{"formula": "CsHo2Te3", "sg": "R3m", "xc": "DFT (r2SCAN)", "Allen-Dynes logarithmic average frequency ωln calculated with the r2SCAN functional [meV]": 8.7, "λ⟨ω²⟩ (r2SCAN) [meV²]": 35}